Computed values

crystal  symmetry  method  resistivity times mean free path along worst axis [×10⁻¹⁶ Ω m²]
Mg2IrSn2  C2/m  r²SCAN  29.5